Computed values

compound	system	functional	remark	WF shift vs. uncoated substrate [eV]
Al(111) (clean surface)	ordered monolayer of the carboxylic acid C7H5F9O2 (R-COOH → RCOO* + ½ H2, R = 1H,1H,2H,2H-perfluorohexyl), molecules packed at 2.9 per nm², 1 to a cell	rev-vdW-DF2	this kind of calculation missed its lab check; such changes were mostly too negative; a thicker slab binds a little more weakly	-0.53